{"compound": "NiZnAs", "space_group": "P4/nmm, No. 129", "system": "neutral Ni_i, 24-atom supercell, elemental reference states", "method": "hybrid DFT (HSE06)", "remark": "doubtful: it includes the strain energy of another functional's geometry", "formation energy [eV]": 0.4}
{"compound": "Si5C3", "space_group": "P3m1, No. 156", "system": "neutral Va_C (site 2 of 3), Si-rich environment, 32 atoms per supercell", "method": "hybrid DFT (HSE06)", "remark": "doubtful: it includes the strain energy of another functional's geometry", "formation energy [eV]": -1.0}
{"compound": "Mg4YPt5", "space_group": "P4/mmm, No. 123", "system": "neutral Pt_Mg (10-fold site), 40-atom supercell, elemental reference states", "method": "DFT (PBEsol)", "formation energy [eV]": 1.2}
{"compound": "HfZr2Pd4As4", "space_group": "P1", "system": "neutral Zr vacancy (5-fold site), 33-atom cell, from the pure elements", "method": "DFT (PBEsol)", "formation energy [eV]": 3.5}
{"compound": "CaAuBi", "space_group": "R-3m, No. 166", "system": "neutral Va_Bi, 24-atom supercell, elemental reference states", "method": "vdW-DF3-opt1", "remark": "doubtful: it includes the strain energy of another functional's geometry", "formation energy [eV]": 1.7}
{"compound": "MgCd6Se3Te4", "space_group": "R3m, No. 160", "system": "neutral Va_Te (site 1 of 4), 42-atom supercell, elemental reference states", "method": "hybrid DFT (HSE06)", "formation energy [eV]": 2.9}
{"compound": "ordered CdS0.5Se0.25Te0.25", "space_group": "Amm2, No. 38", "system": "neutral Cd_Te, 32-atom supercell, elemental reference states", "method": "PET-OMat-S (machine-learned potential)", "formation energy [eV]": 2.7}
{"compound": "ordered Mg0.75Zn0.25Ga", "space_group": "P-1, No. 2", "system": "neutral Ga_Mg (12-fold site), 32-atom supercell, elemental reference states", "method": "PET-MAD-S 1.6 (machine-learned potential)", "formation energy [eV]": 0.1}
{"compound": "Mn7InN2", "space_group": "P4/mmm", "system": "neutral N vacancy, 40-atom cell, from the pure elements", "method": "DFT (PBEsol)", "remark": "doubtful", "formation energy [eV]": 1.7}
{"compound": "Mg8AuAl2", "space_group": "Immm, No. 71", "system": "neutral Va_Au, 44-atom supercell, elemental reference states", "method": "vdW-DF-cx", "remark": "doubtful: it includes the strain energy of another functional's geometry", "formation energy [eV]": 1.8}
{"compound": "CaF2", "space_group": "Pnma, No. 62", "system": "neutral Va_F (4-fold site), Ca-rich environment, 24 atoms per supercell", "method": "DFT (r2SCAN)", "formation energy [eV]": 0.8}
{"compound": "ordered Ga0.5Al0.5As0.875Sb0.125", "space_group": "Cm, No. 8", "system": "neutral Va_As (site 3 of 7), 32-atom supercell, elemental reference states", "method": "DFT (LDA)", "remark": "doubtful: it includes the strain energy of another functional's geometry", "formation energy [eV]": 3.7}
{"compound": "InCoSb", "space_group": "F-43m, No. 216", "system": "neutral In_Co, 24-atom supercell, elemental reference states", "method": "rev-vdW-DF2", "remark": "doubtful: it includes the strain energy of another functional's geometry", "formation energy [eV]": 1.7}
{"compound": "CrTiTaC3", "space_group": "Cm, No. 8", "system": "neutral Va_Ta (site 1 of 2), 24-atom supercell, elemental reference states", "method": "MACE-MPA-0 (machine-learned potential)", "remark": "doubtful", "formation energy [eV]": 5.2}
{"compound": "PbReF6", "space_group": "R-3, No. 148", "system": "neutral Re_i, 32-atom supercell, elemental reference states", "method": "r²SCAN+rVV10", "remark": "doubtful", "formation energy [eV]": 3.9}
{"compound": "ordered AlTa0.5Nb0.5O4", "space_group": "Cm, No. 8", "system": "neutral Va_O (site 6 of 8), 36-atom supercell, elemental reference states", "method": "MACE-MPA-0 (machine-learned potential)", "formation energy [eV]": 5.6}
{"compound": "Ta8W", "space_group": "I4/mmm, No. 139", "system": "neutral H_i, W-rich environment, 27 atoms per supercell", "method": "hybrid DFT (HSE06)", "remark": "doubtful: it includes the strain energy of another functional's geometry", "formation energy [eV]": -0.6}
{"compound": "Zr6NO2", "space_group": "Pnnm, No. 58", "system": "neutral N_i, 36-atom supercell, elemental reference states", "method": "DFT (r2SCAN)", "formation energy [eV]": -3.2}
{"compound": "LaHg2Tl", "space_group": "Fm-3m, No. 225", "system": "neutral Tl_La, 32-atom supercell, elemental reference states", "method": "PET-OMat-S (machine-learned potential)", "formation energy [eV]": 1.7}
{"compound": "La2ScPt3Si4", "space_group": "P-4m2, No. 115", "system": "neutral Sc_Pt (4-fold site), 30-atom supercell, elemental reference states", "method": "mBEEF", "remark": "doubtful: it includes the strain energy of another functional's geometry", "formation energy [eV]": 1.7}
{"compound": "ZrMoN2", "space_group": "R-3", "system": "neutral Mo vacancy (site 2 of 2), 48-atom cell, from the pure elements", "method": "DFT (LDA)", "remark": "doubtful: it includes the strain energy of another functional's geometry", "formation energy [eV]": 2.2}
{"compound": "Ge2SbSe3", "space_group": "P-1, No. 2", "system": "neutral Va_Se (next to 3 Ge), 36-atom supercell, elemental reference states", "method": "DFT (r2SCAN)", "remark": "doubtful: it includes the strain energy of another functional's geometry", "formation energy [eV]": 1.5}
{"compound": "Ge4Si3", "space_group": "I-4m2, No. 119", "system": "neutral Va_Si (site 1 of 3), Si-rich environment, 70 atoms per supercell", "method": "DFT (r2SCAN)", "remark": "doubtful", "formation energy [eV]": 3.5}
{"compound": "MgScGa", "space_group": "P6_3/mmc, No. 194", "system": "neutral Ga_Sc, 36-atom supercell, elemental reference states", "method": "BEEF-vdW", "remark": "doubtful: it includes the strain energy of another functional's geometry", "formation energy [eV]": 1.6}
{"compound": "Sr3LaTaAl3O12", "space_group": "Amm2, No. 38", "system": "neutral Va_O (site 6 of 7), 40-atom supercell, elemental reference states", "method": "DFT (r2SCAN)", "formation energy [eV]": 0.3}
{"compound": "FeNiSb6", "space_group": "C2/m", "system": "neutral Sb interstitial, 32-atom cell, from the pure elements", "method": "PET-OMAD-S (machine-learned potential)", "formation energy [eV]": 0.9}
{"compound": "Fe14CoGe", "space_group": "Cmmm, No. 65", "system": "neutral Co_Fe (site 1 of 6), 32-atom supercell, elemental reference states", "method": "MACE-MPA-0 (machine-learned potential)", "formation energy [eV]": 0.1}
{"compound": "TiNb3C3", "space_group": "R3m, No. 160", "system": "neutral N_i, 28-atom supercell, elemental reference states", "method": "r²SCAN-L", "remark": "doubtful: it includes the strain energy of another functional's geometry", "formation energy [eV]": -3.0}
{"compound": "YbRh2Si2", "space_group": "I4/mmm, No. 139", "system": "neutral Va_Si, 25-atom supercell, elemental reference states", "method": "hybrid DFT (HSE06)", "remark": "doubtful: it includes the strain energy of another functional's geometry", "formation energy [eV]": 3.5}
{"compound": "ordered SrAu2Ga1.5Al0.5", "space_group": "P-4m2, No. 115", "system": "neutral Va_Ga (5-fold site), 30-atom supercell, elemental reference states", "method": "PET-OMat-S (machine-learned potential)", "formation energy [eV]": 0.9}
{"compound": "Ga7P3As3Sb", "space_group": "Cm, No. 8", "system": "neutral P_As (site 2 of 3), 42-atom supercell, elemental reference states", "method": "hybrid DFT (HSE06)", "remark": "doubtful: it includes the strain energy of another functional's geometry", "formation energy [eV]": -0.1}
{"compound": "La2Y3ScTe6", "space_group": "P-1, No. 2", "system": "neutral Va_La, 36-atom supercell, elemental reference states", "method": "hybrid DFT (HSE06)", "remark": "doubtful: it includes the strain energy of another functional's geometry", "formation energy [eV]": 1.0}